Simulation summary

When CaC6 (R-3m) is measured, the electron–phonon coupling constant is 0.7 (specific heat). We ran linear response in r2SCAN on CaC6 (P63/mmc) (spin-orbit: if heavy) and found that its electron-phonon coupling parameter λ$_{el}$-ph is 0.86.

When Zr5O2 (C2/c) is calculated with linear response in r2SCAN, the electron-phonon coupling parameter λ$_{el}$-ph is 0.29.

When La6YCd (R32) (spin-orbit: if heavy) is calculated with linear response in r2SCAN, the electron-phonon coupling parameter λ$_{el}$-ph is 1.62.

When Tb$_{4}$CuAl$_{12}$ intermetallic (Im$\bar{3}$m, cubic) is calculated with linear response in r2SCAN, the electron-phonon coupling parameter λ$_{el}$-ph is 0.26.